DFT-PBE predicts that As at the N position (site 4 of 6) in GaAlN<sub>2</sub> in Cm, #8 (1 out of 18) has a substitution energy E<sub>sub</sub> of 4.05 eV. DFT-PBEsol gives Sn at the Ga position in monoclinic InGaO<sub>3</sub> (1 out of 6) (remark: doubtful: it includes the strain energy of another functional's geometry) a substitution energy E<sub>sub</sub> of 1.98 eV.